(O2)_i in low-density a-InGaZnO4 (ρ = 4.75 g cm⁻³), q = 0, molecular O2 (S = 1), no metal–O bonds | DFT-r2SCAN (remark: a learned potential made the glass) | interatomic distance in the O–O bond: 1.206 Å | highest harmonic vibrational frequency of the defect atoms (host fixed): 1599 1/cm | mean q_Bader of that O: -0.01 e